Calculated properties

- the reaction SiHCl2* → SiHCl* + Cl* on Cu(111): harmonic transition-state theory on rev-vdW-DF2 (remark: this method missed its lab check on barriers) log10 of the forward rate constant in s⁻¹ (200 °C) 10.2, log10 of the forward rate constant in s⁻¹ (300 °C) 10.7, log10 of the forward rate constant in s⁻¹ (400 °C) 11.1, log10 of the backward rate constant in s⁻¹ (300 °C, per site at unit coverages) 10.5
- N2H4 adsorbed on hydroxylated anatase TiO2(001), with 4.7 terminal OH per nm², coverage 0.78 per nm², intact: ωB97M-V//r2SCAN+rVV10 (remark: not checked against measurements; the real surface's reconstruction is left out) adsorption energy (negative if bound) -1.09 eV